* Ca4Nb2O9 in P21/c, (10-1) surface, ending in O over CaO2: r²SCAN specific surface energy 1.43 J/m2
* WMo3Se2S6 in P-6m2, S vacancy defect (Vac(S)), at (x, y, z) = (0, 0, 0.31), Wyckoff 2g: r2SCAN+rVV10 with HSE06 band edges acceptor ionization energy (0/−) 0.85 eV, (0/−) level's depth below the conduction band minimum 0.32 eV, (−/2−) level relative to the valence band maximum 1.00 eV, (−/2−) level's depth below the conduction band minimum 0.17 eV
* AsS in Pbcn, P-for-S substitution (P(S)), position 8d, fractional coordinates 0.12, 0.07, 0.67, growth limit with the lowest E_form for this defect: r2SCAN+rVV10 with HSE06 band edges (remark: further charges may be stable) E_f(q = +1, EF = E_VBM) 1.14 eV, E_f(q = -1, EF = E_VBM) 1.36 eV
* T-YTaO4 (112) surface in I4_1/a, terminated by O over 2 O: r²SCAN E − E_VBM of occupied surface states 0.44 eV, isotropic part of the surface stress tensor (positive for tension) 1.3 N/m
* Ag3SbSe4 in Pmn2_1, Si-for-Sb substitution (Si(Sb)): r2SCAN+rVV10 with HSE06 band edges acceptor ionization energy (0/−) 0.05 eV, (0/−) level's depth below the conduction band minimum 0.83 eV
* Ba2Ge in Pnma, C-for-Ge substitution (C(Ge)): r2SCAN with HSE06 band edges (remark: further charges may be stable) (2+/+) level relative to the valence band maximum 0.03 eV, (2+/+) level's depth below the conduction band minimum 0.28 eV
* BaSi6ON8 in Imm2, N vacancy, site 4c at 0.23 0 0.44: HSE06 (2−/3−) level relative to the valence band maximum 5.36 eV, (2−/3−) level's depth below the conduction band minimum 0.26 eV
* SrSF in Cmce, small hole polaron: r²SCAN (remark: no self-trapped carrier was found) polaron binding energy 0.00 eV
* HfNi3 in R-3m, (10-11) surface, ending in 2 Ni over 2 Ni and Ni: r²SCAN work function φ 4.64 eV
* Mn3GaN (100) surface in Pm-3m, terminated by Mn2N over MnGa: r²SCAN work function φ 3.64 eV
* Ca3SiN3F (001) surface in C2/c, terminated by CaF over N, from the bulk band edges: HSE06 (remark: The ionisation energy lies outside the usual range, so it may be wrong) electron affinity χ -1.79 eV
* InAlSb2 in I-42d, Fe-for-In substitution (Fe(In)): r2SCAN+rVV10 with HSE06 band edges ZPL energy for electron capture by the 0 charge state 0.82 eV, Franck–Condon shift for electron capture at charge 0 0.07 eV, peak emission energy Eem for electron capture at charge 0 (if radiative) 0.75 eV, FWHM at room temperature of the luminescence from electron capture by a centre of charge 0 0.14 eV
* Bi4SnS7 in P-3m1, (0001) surface, ending in S over Bi, S and Sn, from the bulk band edges: HSE06 IP 6.30 eV
* RbDyS2 in R-3m, P-for-S substitution (P(S)): r2SCAN+rVV10 with HSE06 band edges (remark: 4f levels left out) acceptor ionization energy (0/−) 1.30 eV, (0/−) level's depth below the conduction band minimum 1.89 eV
* wurtzite GaN, interstitial Ga neighboring an In-for-Ga substitution (Ga(i)–In(Ga)): HSE06 (remark: the host may rearrange around In_Ga–Ga_i(-1)) (+/−) level relative to the valence band maximum 3.18 eV, (+/−) level's depth below the conduction band minimum 0.02 eV
* AgCuAl2Te4 in I-4, interstitial H: r2SCAN+rVV10 with HSE06 band edges (+/−) level relative to the valence band maximum 0.66 eV, (+/−) level's depth below the conduction band minimum 1.46 eV